First-principles data

TaV2Fe3 (P4/mmm, tetragonal), Va_Ta^× center, 24-atom cell
functional: DFT (PBEsol)
spin polarization near E_F: 1.28 %
net spin magnetic moment per cell: 1.435 Bohr magnetons
highest spin moment of any atom: 0.230 Bohr magnetons

(100) In2AlAs2Sb surface (I-4m2, tetragonal), 6.5 Å film
functional: DFT (PBEsol)
remark: doubtful
vacuum work function: 4.7 eV

Pt4NiAu (P4/mmm)
functional: r2SCAN+rVV10
electronic density of states near the Fermi level (within about 0.2 eV): 0.791 states/eV per atom
highest spin moment of any atom: 1.076 Bohr magnetons

(100) SrIr2Si2 surface (P4/nmm, tetragonal), 4.1 Å film
functional: r2SCAN meta-GGA
surface energy γ: 1.3 J/m²

Sc5SiSeS3 (Cm, monoclinic)
functional: HSE06 hybrid DFT
theoretical E_g: 0.0 eV

(101) LuPb2 surface (I4/mmm, tetragonal), 3.6 Å film
functional: HSE06 hybrid DFT
remark: doubtful: it includes the strain energy of another functional's geometry
surface energy γ: 0.6 J/m²

Co2Ni3 (C2/m, monoclinic)
functional: HSE06 hybrid DFT
remark: doubtful: the cell isn't fully relaxed
formation enthalpy: -0.1 eV per atom

Zr6AlTe2 (P31m, trigonal), P_Te center, 1 in 6
functional: r2SCAN meta-GGA
substitution energy: -1.1 eV

Hf4Ni4Si5Ge3 (Cm, monoclinic)
functional: DFT (PBEsol)
formation enthalpy: -0.6 eV per atom

MnSe (I-4m2)
functional: r2SCAN meta-GGA
highest spin moment of any atom: 4.383 Bohr magnetons

Ba4Rh2Ag (I-42d, tetragonal)
functional: TM
electronic density of states near the Fermi level (within about 0.4 eV): 0.498 states/eV per atom

TiTaSe4 (C2/m)
functional: DFT (PBEsol)
mean Ta–neighbor distance (6 nearest neighbors): 2.553 angstrom

(11-20) PtAg3 surface (R-3m, rhombohedral), 5.6 Å film
functional: WC
vacuum work function: 4.2 eV

Li2AlGaTe2Se2 (P1)
functional: r2SCAN meta-GGA
average volume per atom: 26 A^3/atom

Y2BiO2 (I4/mmm, tetragonal), In_Bi center, 1 in 5
functional: DFT (PBEsol)
substitution energy: 1.2 eV

V7Pt (I4/mmm), Nb substituting for V (next to 4 Pt and 10 V), 1 in 28
functional: HSE06 hybrid DFT
electronic density of states near the Fermi level (within about 0.4 eV): 0.580 states/eV per atom